Crystal; Space group; measured; Functional; Result
CuSbAsO6; C2/c; -; r²SCAN; "ΔE_hull 62 meV per atom; cohesion energy 4.13 eV/atom; mass density 6.06 g cm⁻³; formation energy with SOC -1.201 eV/atom"
Ra2BiCmO6; C2/m; -; r²SCAN; "ΔE_hull 0.0 meV per atom; cohesion energy 5.12 eV/atom; mass density 9.77 g cm⁻³; net magnetic moment 0.00 μB per formula unit; formation energy with SOC -2.468 eV/atom"
rhombohedral RbH3Cl4; R-3c; -; r²SCAN; "ΔE_hull 0.0 meV per atom; cohesion energy 2.64 eV/atom; mass density 2.06 g cm⁻³"
Na2H2P2O7·6H2O; C2/c; density 1.85 g/cm³; r²SCAN+rVV10; "ΔE_hull 3 meV per atom; cohesion energy 4.08 eV/atom; mass density 1.98 g cm⁻³"